Within HSE06 hybrid DFT, tetragonal Rb3TcO4 (I-42m) is found to have an effective mass of electrons of 1.45 m_0. rhombohedral Zr2TiS3Se3 (R3) (uniaxial [11-20] strain of +0.5%) was studied in rev-vdW-DF2, where its atomic volume equals 22.8 Å³/atom. Within PET-OMAD-S (machine-learned potential), Ge2SiN4 (I-42d) (+1% uniaxial strain along [001]) is found to have an atomic volume of 10.7 Å³/atom. tetragonal BiO2 (P4_2/mnm) (relaxed from the rutile structure) was studied in MS-B86bl, where its density of states N(E) averaged over approximately E_F ± 0.4 eV equals 0.360 states/eV per atom.